Calculated properties

Q: What does DD-RSH-CAM give for Zr(i) in monoclinic ZrF4 in No. 14?
A: The transition level above valence band (+4/+3) is 8.27 eV, the transition level below conduction band (+4/+3) is 2.92 eV, the transition level above valence band (+3/+2) is 8.30 eV and the transition level below conduction band (+3/+2) is 2.88 eV.

When SnO2 (rutile, P42/mnm) is measured, the defect level below the conduction band is 0.12 eV (for Cl, donor).
Q: What does HSE give for Cl(O) in pyrite-type SnO2?
A: The transition level above valence band (+1/0) is 2.57 eV and the transition level below conduction band (+1/0) is 0.00 eV.